Simulation summary

r2SCAN+rVV10 predicts that a Hf atom (bonded to 4 I, and to 3 O of the surface) of intact adsorbed HfI4 on bare alpha-Al2O3 (0001) (at a coverage of 0.73/nm²) (remark: at best metastable, as a reacted form is lower) has a shortest Hf-I bond distance of 2.89 Å, a longest Hf-I bond distance of 3.01 Å, a minimum adsorbate–substrate bond length d(Hf–O) of 2.08 Å, a d_max(Hf–O_surf) of 2.25 Å and a height along the surface normal, measured from the adsorbate-free slab's topmost heavy atom of 1.6 Å.